r2SCAN predicts that a neutral P-on-Ga antisite (site 4 of 7) in Ga7P3Sb4 in Cm (42-atom cell, from the pure elements) has a formation energy E_f of 2.14 eV.
BEEF-vdW gives a neutral Sb vacancy (V(Sb)) (site 1 of 2) in Pd12CuSb3 in P4/mmm (32-site supercell, all Δμ = 0 relative to the elemental phases) (remark: doubtful: it includes the strain energy of another functional's geometry) a formation energy E_f of 2.19 eV.
HSE06 gives neutral Al on the Ga site (Al(Ga)) (site 4 of 4) in ordered Ga0.5Al0.5As0.25Sb0.75 in Cm (48-site supercell, all Δμ = 0 relative to the elemental phases) (remark: doubtful: it includes the strain energy of another functional's geometry) a formation energy E_f of -0.07 eV.
rMS-RPBEl predicts that a neutral Cs vacancy (V(Cs)) in Cs2Cu3SnF12 in R-3m (36-site supercell, all Δμ = 0 relative to the elemental phases) (remark: not the ground state; doubtful: it includes the strain energy of another functional's geometry) has a formation energy E_f of 4.71 eV.
PBEsol predicts that a neutral C self-interstitial (C(i)) in Hf4C3O in Cmmm (32-site supercell, all Δμ = 0 relative to the elemental phases) has a formation energy E_f of 3.98 eV.
PBEsol gives neutral Ag on the Sn site (Ag(Sn)) in Ag2SnBiTe4 in P2/m (32-site supercell, all Δμ = 0 relative to the elemental phases) a formation energy E_f of 0.98 eV.
r2SCAN gives a neutral Cd vacancy (V(Cd)) (site 3 of 4) in Cd6S5Se in Pmmm (24-site supercell, all Δμ = 0 relative to the elemental phases) a formation energy E_f of 3.07 eV.
PBEsol predicts that a neutral Al interstitial in ZnAl2Se4 in P-42m (56-atom cell, from the pure elements) (remark: doubtful) has a formation energy E_f of 2.86 eV.
SOGGA gives a neutral Ga vacancy (V(Ga)) in Y2GaSnGe in P2_1/m (30-site supercell, all Δμ = 0 relative to the elemental phases) (remark: doubtful: it includes the strain energy of another functional's geometry) a formation energy E_f of 1.30 eV.
r2SCAN+D3(BJ) predicts that a neutral Ga vacancy (V(Ga)) (10-fold site) in YRh2PdGa4 in R-3m (32-site supercell, all Δμ = 0 relative to the elemental phases) (remark: doubtful) has a formation energy E_f of 1.47 eV.
HSE06 predicts that neutral Sb on the Ga site (Sb(Ga)) (site 4 of 5) in InGa5AlSb7 in Cm (28-site supercell, all Δμ = 0 relative to the elemental phases) (remark: doubtful: it includes the strain energy of another functional's geometry) has a formation energy E_f of 2.21 eV.
r2SCAN+rVV10 gives neutral Ga on the Ni site (Ga(Ni)) in TiNi2Ga in P4/mmm (32-site supercell, all Δμ = 0 relative to the elemental phases) a formation energy E_f of 0.79 eV.
HSE06 predicts that a neutral Si vacancy (V(Si)) (site 2 of 2) in Ta2MoSi2C5 in P3m1 (40-site supercell, all Δμ = 0 relative to the elemental phases) (remark: doubtful: it includes the strain energy of another functional's geometry) has a formation energy E_f of 4.72 eV.
PET-OMat-S (machine-learned potential) predicts that a neutral Te self-interstitial (Te(i)) in BeZnSeTe in Pmm2 (32-site supercell, all Δμ = 0 relative to the elemental phases) has a formation energy E_f of 2.55 eV.
r2SCAN gives neutral Au on the Ag site (Au(Ag)) (next to 4 Te) in AuAg5Te8 in I-4 (28-site supercell, all Δμ = 0 relative to the elemental phases) a formation energy E_f of 0.34 eV.
PET-MAD-S 1.6 (machine-learned potential) predicts that a neutral Al vacancy (V(Al)) (site 3 of 3) in NbRu5NiAl5 in I-4m2 (24-site supercell, all Δμ = 0 relative to the elemental phases) has a formation energy E_f of 4.27 eV.